Simulation summary

AgIn [P4/mmm], started as Cmmm
functional: PBEsol+SOC
remark: doubtful: it includes the strain energy of another functional's geometry
total energy with respect to the P4/mmm structure: -0.18 meV atom⁻¹

trigonal cadmium zinc telluride (CdZnTe2) [No. 156], uniaxial [1-100] strain of +1.6%, laterally clamped
functional: HSE06@PBE
calculated band-gap energy: 1.49 eV

TaNbW2Se8 [P-6m2]
functional: PBE+D3(BJ)
remark: without LO-TO splitting
ω_max(Γ): 314 cm^-1

orthorhombic scandium iron tantalum oxide (ScFeTa2O8) [No. 44]
functional: GGA-PBE
calculated band-gap energy: 0.57 eV

hexagonal TaN (tantalum mononitride) [No. 194]
functional: DFT-LDA
DOS near E_F (about ±0.2 eV): 0.254 states/eV per atom

tetragonal NaBiTi2O6 (NBT) [No. 99], (001) plane strained biaxially by +1.5%
functional: DFT-LDA
E(ε) − E(0): 3.422 meV atom⁻¹
mean in-plane normal stress in the tension-positive convention: 3.365 GPa

monoclinic lutetium copper nickel oxide (LuCuNiO4) [No. 15]
functional: PBE+U
largest on-site spin moment: 1.750 μ_B

tetragonal strontium cadmium bismuth fluoride (SrCdBiF) [No. 129]
functional: GLLB-SC
remark: doubtful
hole effective mass m_h* harmonically averaged over directions: 0.377 m₀